Relaxed structures from a DFT study of interstitial Si near the interface of SiO2 on Si(001) (model 3)

They can include metastable forms and reference structures, such as a clean host or a free molecule. Learned potentials proposed many of the starting structures, and made any amorphous part.

A periodic cell (H12O138Si267), relaxed in HSE06:
417
Lattice="10.8886 10.8886 0 -10.8886 10.8886 0 0.5359 0.1607 30.0152" pbc="T T T"
O -8.075 8.192 0.168
O 2.828 8.191 0.18
O -2.559 2.708 0.27
O -2.579 13.596 0.29
Si 1.681 7.096 0.636
Si -6.953 9.309 0.642
Si 4.407 14.988 0.636
Si 1.659 17.989 0.616
Si 3.946 9.312 0.651
Si -9.583 12.158 0.723
Si 1.29 12.168 0.721
Si -6.458 14.991 0.667
Si -3.423 7.375 0.803
Si -1.73 9.095 0.776
Si -3.634 12.442 0.809
Si 7.263 12.45 0.787
Si -3.421 18.267 0.804
Si -1.724 19.989 0.766
Si -1.44 3.768 0.859
Si -1.473 14.667 0.879
Si 2.846 5.413 1.873
Si 2.832 16.304 1.852
Si -2.555 5.514 1.993
Si -5.303 8.211 1.958
Si 0.105 8.204 1.994
Si 5.59 8.212 1.967
Si -8.051 10.915 1.992
Si 2.832 10.922 1.984
Si -2.571 16.41 2.017
Si 0.101 19.096 1.993
Si -2.57 10.842 2.123
Si 8.317 10.847 2.109
Si -5.204 13.648 2.094
Si 5.678 13.651 2.061
Si 0.061 2.603 2.185
Si 0.058 13.51 2.185
Si 1.498 4.085 3.325
Si -6.663 6.768 3.267
Si 4.232 6.771 3.282
Si -6.661 12.272 3.349
Si 4.23 12.279 3.335
Si 1.498 14.986 3.323
Si -3.91 4.166 3.403
Si -1.166 6.791 3.393
Si -9.428 9.572 3.362
Si -4.043 9.571 3.42
Si 1.461 9.576 3.362
Si 6.852 9.577 3.416
Si -3.911 15.057 3.431
Si -1.165 17.686 3.397
Si -1.245 12.167 3.534
Si 9.639 12.16 3.531
Si -8.027 8.161 4.642
Si 2.861 8.165 4.648
Si 0.174 5.434 4.742
Si -5.327 5.481 4.726
Si -2.604 8.175 4.698
Si -8.029 13.634 4.704
Si 2.862 13.64 4.696
Si 0.178 16.332 4.744
Si -5.329 16.371 4.744
Si -2.601 19.07 4.697
Si -2.593 2.748 4.76
Si -10.738 10.855 4.826
Si -5.349 10.937 4.777
Si 0.153 10.859 4.83
Si 5.54 10.943 4.768
Si -2.587 13.638 4.776
Si -1.205 4.086 6.096
Si -3.959 6.836 6.083
Si 1.525 6.824 6.066
Si -6.712 9.529 6.065
Si -1.257 9.509 6.112
Si 4.183 9.535 6.062
Si -9.386 12.278 6.096
Si -3.972 12.294 6.115
Si 1.508 12.285 6.094
Si 6.919 12.297 6.109
Si -6.681 14.997 6.081
Si -1.196 14.986 6.102
Si 4.212 15.001 6.075
Si -3.953 17.731 6.082
Si 1.529 17.719 6.066
Si -1.255 20.4 6.114
Si -2.588 5.456 7.423
Si 2.865 5.474 7.45
Si -5.33 8.202 7.437
Si 0.134 8.158 7.43
Si 5.569 8.208 7.433
Si -8.048 10.9 7.439
Si 2.847 10.906 7.435
Si 8.291 10.919 7.449
Si 5.568 13.657 7.448
Si -2.58 16.359 7.423
Si 2.869 16.368 7.447
Si 0.14 19.054 7.43
Si 0.139 2.732 7.466
Si -2.602 10.915 7.453
Si 0.147 13.631 7.468
Si -5.326 13.655 7.454
Si 1.503 4.102 8.799
Si -1.222 6.802 8.782
Si 4.229 6.841 8.806
Si 1.476 9.545 8.78
Si -3.984 9.57 8.803
Si 6.917 9.575 8.8
Si -6.697 12.285 8.776
Si -1.237 12.276 8.816
Si 4.204 12.288 8.771
Si 9.649 12.272 8.826
Si -3.935 15.005 8.787
Si 1.509 15.006 8.804
Si 6.942 15.005 8.801
Si -1.215 17.709 8.784
Si 4.215 17.734 8.821
Si 1.465 20.441 8.794
Si 0.138 5.448 10.145
Si -2.605 8.17 10.103
Si 2.849 8.211 10.148
Si 8.311 8.202 10.113
Si 0.132 10.904 10.149
Si -5.351 10.961 10.143
Si 5.552 10.961 10.139
Si -5.273 16.369 10.145
Si 0.13 16.35 10.149
Si 2.862 2.748 10.165
Si 11.016 10.91 10.178
Si -2.603 13.648 10.177
Si 2.878 13.648 10.152
Si 8.284 13.646 10.183
Si 5.593 16.368 10.162
Si 2.825 19.101 10.165
Si 1.492 1.396 11.526
Si -1.221 4.118 11.526
Si -3.935 6.838 11.515
Si 1.515 6.8 11.484
Si -1.266 9.527 11.451
Si -6.726 9.631 11.496
Si 4.196 9.614 11.489
Si 9.617 9.564 11.512
Si -4.017 12.317 11.527
Si 1.518 12.274 11.479
Si 6.866 12.322 11.536
Si -6.622 14.995 11.491
Si -1.214 15.001 11.524
Si 4.239 15.01 11.524
Si -3.893 17.725 11.486
Si 1.466 17.715 11.513
Si 5.628 8.257 12.743
Si 2.946 5.476 12.832
Si 0.085 8.133 12.774
Si -5.342 8.254 12.765
Si -2.678 10.865 12.772
Si 8.215 10.931 12.839
Si 0.159 13.606 12.83
Si 0.139 2.757 12.876
Si -2.572 5.475 12.9
Si -8.056 10.965 12.942
Si 2.856 10.964 12.899
Si -2.558 16.368 12.898
Si 2.861 16.362 12.852
Si 0.056 19.047 12.853
Si -5.332 13.69 12.972
Si 5.558 13.695 12.977
Si -1.276 12.193 14.041
Si 4.367 6.895 14.103
Si 1.453 9.477 14.067
Si 4.197 17.839 14.121
Si 1.593 4.105 14.17
Si -4.031 9.555 14.191
Si 6.889 9.557 14.221
Si 9.533 12.335 14.155
Si 1.531 14.958 14.198
Si 1.386 20.43 14.16
Si -1.209 6.838 14.254
Si -3.897 15.054 14.31
Si 6.953 15.086 14.333
Si -1.246 17.719 14.322
Si -6.704 12.334 14.371
Si 4.186 12.326 14.353
Si 2.945 8.239 15.351
Si 0.004 10.74 15.37
Si 10.826 10.873 15.433
Si 0.302 5.507 15.491
Si -5.218 5.806 15.518
Si -2.653 8.21 15.54
Si -2.498 13.553 15.494
Si 2.775 19.117 15.49
Si 5.802 5.774 15.609
Si 8.233 8.23 15.641
Si -5.313 10.922 15.641
Si 5.591 10.934 15.627
Si 0.192 16.299 15.561
Si 3.014 3.014 15.741
Si 8.344 13.723 15.703
Si 3.003 13.873 15.729
O 1.038 11.766 16.115
O 0.903 1.087 16.16
Si 1.943 6.7 16.735
Si -0.787 14.545 16.748
Si 4.243 4.649 16.805
Si -6.932 9.697 16.849
Si -1.503 9.714 16.846
Si 4.032 9.652 16.838
Si 4.17 15.559 16.783
Si 1.76 17.49 16.847
Si -0.768 3.974 16.861
Si 9.351 9.809 16.912
Si -3.609 12.026 16.89
Si 7.182 12.073 16.977
Si -4.112 7.202 17.07
O 2.294 2.732 17.245
Si 0.802 12.907 17.238
O 2.317 13.503 17.229
Si 0.749 2.22 17.308
O 3.071 5.675 17.338
Si 6.891 7.145 17.256
O -2.533 10.884 17.391
O 2.979 16.533 17.372
H 3.068 10.565 17.507
H -7.854 10.666 17.503
O 8.29 10.951 17.454
O 1.393 7.601 17.983
O 5.02 14.943 18.014
O -0.93 8.86 18.126
O -5.866 14.897 18.082
H -1.214 14.924 18.105
O -4.129 12.883 18.177
O 1.042 18.15 18.151
O -0.944 19.909 18.223
O -3.457 6.389 18.336
Si -5.573 8.582 18.33
O 6.448 12.717 18.29
Si 5.319 8.513 18.387
O 0.262 1.436 18.635
O 0.286 12.147 18.569
Si -0.726 5.366 18.8
Si -0.025 7.658 18.77
Si -4.59 14.282 18.843
O -3.35 15.335 18.886
O -1.342 17.322 18.871
Si -0.309 18.578 18.909
Si 5.95 14.09 18.992
Si -2.905 16.893 19.106
O -4.919 9.81 19.221
O 5.89 9.77 19.293
O -6.142 7.515 19.446
O 7.25 14.917 19.449
Si -2.859 5.44 19.51
O 4.7 7.467 19.501
H 0.28 4.756 19.689
Si -0.056 12.092 20.141
Si -0.018 1.238 20.205
O 0.276 8.12 20.303
O 5.071 13.833 20.294
O -5.082 13.984 20.336
O 0.085 18.979 20.423
O -1.644 11.94 20.469
O 9.277 12.049 20.538
Si -5.253 10.334 20.721
O 0.665 10.763 20.741
O -3.096 17.162 20.713
O 0.632 21.603 20.675
Si 5.599 10.265 20.812
O -6.203 11.633 20.766
O 0.463 13.478 20.756
O 0.633 2.497 20.942
O -2.978 6.086 20.998
O 4.479 11.411 20.982
O -7.642 13.771 21.042
Si 4.573 7.508 21.121
Si -6.327 7.6 21.057
Si -6.161 13.183 21.221
Si 0.065 9.366 21.311
O -3.869 10.743 21.419
O 6.981 10.864 21.37
O 1.631 15.744 21.403
O 3.051 18.039 21.403
Si -0.014 20.286 21.365
O 3.053 7.12 21.505
O -6.019 9.132 21.497
O -1.528 9.566 21.547
Si 4.41 12.955 21.452
O 1.584 4.833 21.614
O 5.02 8.985 21.622
O 9.303 9.685 21.647
Si -2.303 10.984 21.61
Si 8.538 11.109 21.643
Si 1.823 3.22 21.737
O 2.893 13.393 21.684
Si 1.479 14.162 21.792
O 5.534 6.459 21.869
O -5.335 6.628 21.868
Si -3.832 16.901 22.14
Si -3.916 6.011 22.31
Si 2.349 16.89 22.289
Si 2.363 5.988 22.428
O -3.812 15.35 22.62
O 0.777 9.07 22.723
O -5.632 13.367 22.74
O 5.26 13.191 22.806
O 6.831 15.353 22.765
O 0.744 20.018 22.757
O -2.084 11.655 23.057
O 8.693 11.816 23.078
O 3.489 16.107 23.126
O 1.718 2.655 23.238
O 3.533 5.191 23.198
O 0.824 13.984 23.253
O -3.203 17.785 23.349
O 1.354 17.555 23.368
O 1.403 6.669 23.523
O -3.321 6.885 23.533
Si -4.614 14.307 23.575
Si 6.116 14.234 23.688
Si 0.633 8.023 23.941
Si 0.651 18.9 23.916
H 2.158 3.114 23.957
H 1.318 14.275 24.021
O -0.909 7.661 24.17
O -0.878 18.555 24.222
O -3.611 13.344 24.384
Si -2.733 11.994 24.488
Si 8.097 12.051 24.549
O 7.18 13.38 24.545
Si 4.019 5.04 24.714
O 5.164 15.005 24.74
O -5.46 15.154 24.669
Si 3.862 15.942 24.674
Si -2.316 18.043 24.682
Si -2.308 7.166 24.761
O -3.652 10.734 24.963
O 7.221 10.746 24.977
O 1.243 8.646 25.285
O 2.598 15.176 25.343
O 4.136 17.387 25.326
O 1.341 19.445 25.255
O 2.841 4.148 25.391
O 4.163 6.495 25.373
O -1.514 12.271 25.511
O 9.357 12.311 25.527
O -2.166 16.648 25.506
O -2.106 5.771 25.566
O 7.95 8.298 25.659
O -2.864 8.328 25.754
O -5.395 8.768 25.757
O 5.445 8.803 25.795
H -8.063 10.526 25.812
H 2.819 10.542 25.839
Si -3.96 9.505 25.975
Si 6.905 9.5 25.966
O 0.791 2.679 26.199
O 0.766 13.548 26.234
Si -6.31 7.6 26.425
Si -8.745 9.369 26.4
Si 2.108 9.4 26.422
Si 4.551 7.62 26.465
Si -0.7 2.206 26.661
Si 2.075 3.531 26.671
Si -0.736 13.081 26.661
Si 2.032 14.448 26.666
O -1.503 3.571 27.032
Si -1.873 5.153 27.039
O -7.635 8.329 27.007
O 3.197 8.325 27.006
O -1.556 14.449 26.983
Si -1.917 16.035 26.982
O 3.189 13.516 27.285
O -7.75 13.458 27.408
O 5.39 14.999 27.449
O 6.961 10.134 27.465
O -3.948 10.154 27.466
O -5.594 15.032 27.456
O 1.114 20.789 27.536
O 1.675 4.752 27.637
O -5.472 6.789 27.56
O 5.385 6.824 27.616
O 1.109 9.947 27.575
O -0.655 5.995 27.724
O 1.654 15.604 27.712
O -0.681 16.862 27.661
O -5.473 12.329 27.772
O 5.397 12.299 27.764
O -3.278 16.245 27.825
O -3.233 5.362 27.877
O -0.562 12.035 27.892
O 10.386 12.027 27.868
Si 4.617 13.689 28.014
Si -6.293 13.689 28.058
Si -4.853 16.319 28.137
Si 6.07 16.308 28.133
Si -4.72 11.101 28.525
Si 6.179 11.088 28.516
Si 0.619 5.503 28.596
Si 0.137 10.743 28.592
Si 11.067 10.725 28.567
Si 0.569 16.404 28.593
O -0.953 9.711 29.212
O 9.963 9.718 29.205
O 1.411 6.703 29.326
O -5.793 10.187 29.323
O 5.12 10.173 29.329
O 1.357 17.617 29.312
H -3.169 7.301 29.386
H -3.164 18.169 29.389
O -3.671 11.789 29.532
O 7.232 11.798 29.505
O -6.444 13.988 29.641
O 4.411 14.003 29.592
O 0.047 4.438 29.655
H 2.369 13.255 29.741
O -0.031 15.373 29.663
O -5.076 16.213 29.743
O 5.793 16.224 29.732
H 2.387 2.392 29.781
O -9.868 11.209 29.854
O 0.953 11.227 29.896
